When Mo(CO)6 adsorbed on a full inhibitor layer of butanoic acid (bound by nPrCOOH + NH2* → C4H7O2* + NH3; 4.3 per nm²) on amorphous Si3N4 with 4.3 NH2 and 4.3 NH per nm² (1.16 nm² cell) is calculated with r²SCAN+rVV10 (remark: one patch of a glass that a learned potential made; the slab has a lower form), the d_min(O_molecule–H_inhibitor) is 2.45 Å, the height of the precursor's Mo relative to the undisturbed layer's topmost non-H atom is 1.2 Å and the net Bader charge on the adsorbed molecule is -0.02 e.
We ran r²SCAN+rVV10 on Hf(NO3)4 adsorbed on a full inhibitor layer of butanethiol (bound by BuSH → C4H9S* + ½ H2; 5.7 per nm²), less one molecule per cell, on bare (0001) face of ruthenium (1.57 nm² supercell) (remark: the adsorbed precursor is ionized, so this holds only at about one per cell) and found that its d_min(O_molecule–H_inhibitor) is 2.43 Å, its height of the precursor's Hf relative to the undisturbed layer's topmost non-H atom is 2.0 Å and its net Bader charge on the adsorbed molecule is -0.49 e.
We ran r²SCAN+rVV10 on tricarbonyl(trimethylenemethane)ruthenium adsorbed on a full inhibitor layer of butyltrihydroxysilane (bound by Si(nBu)(OH)3 → SiC4H11O3* + H*; 2.8 per nm²) on methylated amorphous SiO2 as a model for SiOCH, with 2.8 Si–CH3 nm⁻² and 1.4 OH nm⁻² (1.45 nm² supercell) (remark: one patch of a glass that a learned potential made; the slab may have a lower form) and found that its d_min(O_molecule–H_inhibitor) is 2.60 Å, its height of the precursor's Ru relative to the undisturbed layer's topmost non-H atom is 0.4 Å and its net Bader charge on the adsorbed molecule is -0.01 e.
We ran r²SCAN+rVV10 on MoO2Cl2 adsorbed on a full inhibitor layer of butylphosphonic acid (bound by BuPO3H2 + OH* → PC4H10O3* + H2O; 4.7 per nm²), less one molecule per cell, on a-Ta2O5 with a surface OH coverage of 4.7 per nm² (1.27 nm² supercell) (remark: one patch of a glass that a learned potential made; the reference layer relaxed to a lower form; the slab has a lower form) and found that its d_min(O_molecule–H_inhibitor) is 1.62 Å, its d_min(Mo_molecule–O_inhibitor) is 2.10 Å, its height of the precursor's Mo relative to the undisturbed layer's topmost non-H atom is -2.0 Å and its net Bader charge on the adsorbed molecule is -0.13 e.
When tricarbonyl(trimethylenemethane)ruthenium adsorbed on a full inhibitor layer of butanethiol (bound by BuSH → C4H9S* + ½ H2; 5.6 per nm²) on TiN(100) (clean surface) (1.78 nm² supercell) is calculated with r²SCAN+rVV10 (remark: its electronic state is in doubt; the reference layer relaxed to a lower form), the d_min(O_molecule–H_inhibitor) is 2.55 Å, the height of the precursor's Ru relative to the undisturbed layer's topmost non-H atom is 3.9 Å and the net Bader charge on the adsorbed molecule is -0.01 e.
When tricarbonyl(trimethylenemethane)ruthenium adsorbed on a full inhibitor layer of butanethiol (bound by BuSH → C4H9S* + ½ H2; 5.4 per nm²) on bare (111) face of platinum (1.67 nm² supercell) is calculated with r²SCAN+rVV10, the d_min(O_molecule–H_inhibitor) is 2.62 Å, the height of the precursor's Ru relative to the undisturbed layer's topmost non-H atom is 2.8 Å and the net Bader charge on the adsorbed molecule is -0.02 e.
We ran r²SCAN+rVV10 on methoxo(methyl)bis(methylcyclopentadienyl)hafnium adsorbed on a full inhibitor layer of acetic acid (bound by AcOH + OH* → C2H3O2* + H2O; 6.7 per nm²) on a-HfO2 with a surface OH coverage of 6.7 per nm² (1.19 nm² supercell) (remark: one patch of a glass that a learned potential made) and found that its d_min(O_molecule–H_inhibitor) is 2.32 Å, its height of the precursor's Hf relative to the undisturbed layer's topmost non-H atom is 1.8 Å and its net Bader charge on the adsorbed molecule is 0.02 e.